Computed values

According to r2SCAN meta-GGA, Ti2CuPd5 (I4/mmm) ((001) plane strained biaxially by -3.6%) (remark: doubtful: two programs disagree under PBEsol) has a density of electronic states g(E) within roughly 0.2 eV on either side of the Fermi level of 0.664 states/eV per atom.
According to rVV10, NbMoSSe3 (P3m1) has a density of electronic states g(E) within roughly 0.2 eV on either side of the Fermi level of 0.558 states/eV per atom, a Voigt–Reuss–Hill shear modulus of 25.14 GPa, a Hill Young's modulus E_H of 64.49 GPa, an elastic tensor component C11 of 153.7 GPa, an elastic tensor component C12 of 46.16 GPa and an elastic tensor component C13 of 13.37 GPa.
According to DFT (PBEsol), IrPd3Zn4 (P4/mmm) has a density of electronic states g(E) within roughly 0.2 eV on either side of the Fermi level of 0.261 states/eV per atom.
According to HSE12, Ti6O (Cmmm) has a density of electronic states g(E) within roughly 0.2 eV on either side of the Fermi level of 0.402 states/eV per atom.